Simulation summary

Q: What does SevenNet-0 (machine-learned potential) give for Ir2LiNaO4 (No. 10) (+1.2% biaxial strain in the (010) plane)?
A: The volume is 11 Å3/atom.

Task: estimate the GW (G₀W₀@PBE) result for half-Heusler NiSnTi (+1.5% biaxial strain in the (001) plane).
Answer: computed bandgap 0.6 eV

Q: What does r²SCAN give for Al2C4TaTi5 (No. 156) (-1.2% biaxial strain in the (0001) plane)?
A: The computed bandgap is 0.0 eV.

Q: What does RPBE give for C6Mo3NbW2 (No. 156) (remark: doubtful: it includes the strain energy of another functional's geometry)?
A: The formation energy is -0.2 eV/atom.

Task: estimate the WC result for a two-dimensional crystal of InSe.
Answer: computed bandgap 1.7 eV

Q: What does EAM (force field) give for CoNiW4 (No. 166) (at 3 GPa) (remark: doubtful: it relaxed to a cell whose proportions differ from the given one's by over 8%)?
A: The volume is 17 Å3/atom.

Task: estimate the PBE+U result for Al10Eu2Os3 (No. 127).
Answer: net magnetic moment μ 0.0 Bohr magnetons per atom

Q: What does PET-OMat-S (machine-learned potential) give for MnS2Zn (No. 8) (+1.5% biaxial strain in the (001) plane)?
A: The strain energy is 3.435 meV per atom and the average in-plane normal stress (+ tensile, − compressive) is 1.679 GPa.

Q: What does MACE-MPA-0 (machine-learned potential) give for HfB2 (P6/mmm) (on the lattice of TaB2) (remark: without LO-TO splitting)?
A: The highest optical phonon frequency at Γ is 799 cm-1.

Q: What does PW91 give for GaInPSb (No. 156) (remark: doubtful)?
A: The mean Fermi speed is 3.536 10⁵ m/s.

Q: What does GGA-PBEsol give for CN2Nb2Ta (No. 71) (+1% uniaxial strain along [010])?
A: The maximum first-shell bond length around carbon is 2.221 angstrom and the mean transverse strain ε_trans is -0.150 %.

Q: What does GGA-PBEsol give for Al2InN4Y (No. 12)?
A: The lowest zone-centre optic mode frequency (negative when imaginary) is 144.0 cm-1, the mean clamped-ion dielectric constant is 7.765 and the long-wavelength index of refraction (isotropic average) is 2.787.

Task: estimate the PBE+D3(BJ) result for HfPd2Se2Te4 (No. 156) (+0.8% biaxial strain in the (0001) plane).
Answer: strain along the (0001) plane normal -0.744 %

Q: What does GGA-PBE give for rock salt AlAs (No. 225)?
A: The density of states within about 0.4 eV of the Fermi energy is 0.393 states/eV per atom and the energy difference ΔE with respect to the zincblende phase is 283.1 meV per atom.

Q: What does BLYP give for FeCu3Co4Mn4Ni4 (I4mm) (at 10 GPa)?
A: The net magnetic moment μ is 1.3 Bohr magnetons per atom.

Task: estimate the PET-OMat-S (machine-learned potential) result for Ba2CuS3 (No. 174).
Answer: volume 36 Å3/atom